Task: estimate the DFT (r2SCAN) result for Y3ScCSb2 in Immm.
Answer: interband ε2 (3 eV) 12 and interband ε2 (5 eV) 9.5

Task: estimate the hybrid DFT (HSE06) result for NiSnSe in P213.
Answer: calculated band gap 0.00 eV

Q: What does DFT (r2SCAN) give for ZrIrPdGa in I-4m2?
A: The unscreened plasma energy of free electrons is 1.89 eV, the least unscreened plasma energy over polarisations is 1.66 eV, the lowest plasmon is 14.38 eV, the sunlight absorbed by an opaque piece is 45 %, the daylight through a 10 nm film is 17 % and the width of hyperbolic range is 0.00 eV.

Q: What does DFT (r2SCAN) give for LiCa2RuO6 in P21/c?
A: The site moments (Ru) is 0.56 μB.

Q: What does DFT (r2SCAN) give for Zr2FeCu in P4/mmm?
A: The states at the Fermi level per eV per atom of its element (Zr 4d) is 0.85, the states at the Fermi level per eV per atom of its element (Fe 3d) is 0.72 and the states at the Fermi level per eV per atom of its element (Cu 3d) is 0.20.

Task: estimate the DFT (r2SCAN) result for Sc6TcTl2 in P-62m.
Answer: electrons per atom (filled shells, Sc 3d) 1.8, band centre from the Fermi level (filled shells, Sc 3d) -1.42 eV, electrons per atom (filled shells, Tc 4d) 6.5, band centre from the Fermi level (filled shells, Tc 4d) -1.97 eV, electrons per atom (filled shells, Tl 6s) 1.4 and band centre from the Fermi level (filled shells, Tl 6s) -7.13 eV

Task: estimate the r2SCAN+U result for Ba2La2Cu2Ti2O11 in P4/mmm.
Answer: mean Bader basin volume (Ba) 21.7 Å³, mean Bader basin volume (La) 17.2 Å³, mean Bader basin volume (Cu) 10.1 Å³, mean Bader basin volume (Ti) 6.7 Å³ and mean Bader basin volume (O) 12.3 Å³

Q: What does DFT (r2SCAN) give for Rb3H3As2O8 in P1?
A: The calculated least direct gap is 4.62 eV.

Task: estimate the DFT (r2SCAN) result for ErGa in Cmcm.
Answer: formation energy -0.74 eV per atom

Task: estimate the DFT (r2SCAN) result for MoAuAl2 in P4/mmm.
Answer: quadrupole coupling size (Al) 9.37 MHz and highest NQR line (Al) 2.73 MHz

Task: estimate the r2SCAN+rVV10 result for C11H10F3IN2O3S in P-1.
Answer: mean Bader basin volume (C) 10.1 Å³, mean Bader basin volume (H) 6.1 Å³, mean Bader basin volume (O) 18.3 Å³, mean Bader basin volume (N) 13.0 Å³, mean Bader basin volume (S) 4.8 Å³ and mean Bader basin volume (I) 39.5 Å³

Q: What does DFT (r2SCAN) give for RhIn6Ge2 in P-62m?
A: The states at the Fermi level per eV per atom of its element (Rh 4d) is 0.36, the states at the Fermi level per eV per atom of its element (In 5s) is 0.11, the states at the Fermi level per eV per atom of its element (In 5p) is 0.17, the states at the Fermi level per eV per atom of its element (Ge 4s) is 0.056 and the states at the Fermi level per eV per atom of its element (Ge 4p) is 0.32.

Task: estimate the r2SCAN+rVV10 result for In2ZrBr4Cl2 in C2/m.
Answer: calculated band gap 2.27 eV

Task: estimate the DFT (r2SCAN) result for Cu6Zn6Sn in Immm.
Answer: electrons per atom (filled shells, Sn 5p) 3.5 and band centre from the Fermi level (filled shells, Sn 5p) -3.61 eV

Task: estimate the DFT (r2SCAN) result for CaFe2Al2B in P4/mmm.
Answer: states at the Fermi level per eV per atom of its element (Ca 3d) 0.40, states at the Fermi level per eV per atom of its element (Fe 3d) 0.68, states at the Fermi level per eV per atom of its element (Al 3p) 0.28 and states at the Fermi level per eV per atom of its element (B 2p) 0.13

Task: estimate the r2SCAN+rVV10 result for Rb3Sc2UTe6 in C2/m.
Answer: site moments (Sc) 0.03 μB and site moments (U) 2.77 μB